crystal, space group, case, method, mean outward shift of the defect site's first shell of neighbours [Å], largest shift of a host atom [Å]
Zn4SSeTe2, "P3m1, No. 156", "neutral V_Te (site 1 of 2), 32-atom cell", DFT (PBE), -0.106, 1.123
CsLiBr2, "P4/nmm, No. 129", "neutral V_Li, 32-atom cell", DFT (PBE), 0.177, 0.268